At the r2SCAN+rVV10 on rescaled rev-vdW-DF2 geometries level, Ru(101̄1) with subsurface interstitial O (O coverage 15.1 atoms/nm² (10 per cell), most weakly bound atom at its most stable site 2.15–4.3 Å below the surface, the rest staying adsorbed) (remark: the same calculation in rev-vdW-DF2 missed its lab check on pure metals) shows an energy relative to O on the surface of 2.23 eV. At the BEEF-vdW on rescaled rev-vdW-DF2 geometries level, subsurface interstitial O under the ferromagnetic Ni(111) surface (the most weakly bound atom of an adsorbed layer of 4.2 O atoms/nm² (2 per cell), with the others left on the surface, most stable site 2.15 to 4.3 Å deep) (remark: the same calculation in rev-vdW-DF2 missed its lab check on pure metals) shows an energy relative to O on the surface of 2.65 eV. According to BEEF-vdW on rescaled rev-vdW-DF2 geometries, interstitial oxygen just below the Co/Si-terminated (100) surface of CoSi (O coverage 10.3 atoms/nm² (8 per cell), most weakly bound atom at its most stable site 2.15–4.3 Å below the surface, the rest staying adsorbed) (remark: the same calculation in rev-vdW-DF2 missed its lab check on pure metals; reference state: metastable, as a structure with a displaced host atom lies lower) has an energy relative to O on the surface of 2.87 eV. At the rev-vdW-DF2 level, subsurface O_i below the stepped Ir(211) surface (O coverage 15.1 atoms/nm² (11 per cell), most weakly bound atom at its most stable site 2.15–4.3 Å below the surface, the rest staying adsorbed) (remark: this method missed its lab check on pure metals) shows an energy relative to O on the surface of 2.07 eV. According to r2SCAN+rVV10 on rescaled rev-vdW-DF2 geometries, W(110) with subsurface interstitial O (O coverage 5.3 atoms/nm² (3 per cell), most weakly bound atom at its most stable subsurface site within 2.15 Å of the surface, the rest staying adsorbed) (remark: the same calculation in rev-vdW-DF2 missed its lab check on pure metals; metastable, as a structure with another adatom moved lies lower) has an energy relative to O on the surface of 4.37 eV. According to rev-vdW-DF2, subsurface O_i in ZrSi₂(021) (Si termination) (axes c < a < b, the most weakly bound atom of an adsorbed layer of 4.9 O atoms/nm² (3 per cell), with the others left on the surface, most stable site 2.58 to 5.16 Å deep) (remark: this method missed its lab check on pure metals) has an energy relative to O on the surface of 1.75 eV.